Simulation summary

the dissociation of adsorbed HBr into adsorbed Br and H on Mo(110) with 8.0 preadsorbed N atoms per nm² (simulation cell of 1.12 nm² in the surface plane) was studied in harmonic transition-state theory on RPBE//rev-vdW-DF2 (remark: the layer rearranges into a higher form than its reference, and a lower one may exist; the barrier may be far too high, as the top wasn't joined to the reactant; any barrier to entering the layer is left out; no saddle, as the path falls straight to the products), where its log10 of the reaction probability per collision from the gas (300 °C, if the layer doesn't block it) equals -8.2.
Within harmonic transition-state theory on RPBE//rev-vdW-DF2, HF* dissociation into F* and H* on CO-covered Ru(0001) (CO coverage 3.9 nm⁻²) (simulation cell of 1.02 nm² in the surface plane) (remark: any barrier to entering the layer is left out) is found to have a log10 of the reaction probability per collision from the gas (300 °C, if the layer doesn't block it) of -6.4.